DFT results

Crystal & Case & Functional & Remark & Result \\
\hline
α-cristobalite SiO2(101) with 4.9 single silanols per nm² & reaction O-H* + BCl3 + MeNH2 → O-BCl2* + MeNH2·HCl (first ligand exchange), 1.63 nm² cell & r²SCAN+rVV10 & the saddle covers only a later part of the step; so low a frequency is only rough & lower limit on νi of the TS imaginary mode 92 1/cm \\
(0001) surface of β-Si3N4 terminated by NH2 (6.0 nm⁻²) and NH (6.0 nm⁻²) & etch step (*N)SiF3 + H(g) → *N• + SiHF3(g) (H• breaking the last Si-N back bond, from the Si side; once the site has reacted with 2 HF), A_cell = 1.50 nm² & r²SCAN+rVV10 & the saddle covers only a later part of the step; so low a frequency is only rough & lower limit on the imaginary-mode frequency νi at the saddle point 94 1/cm \\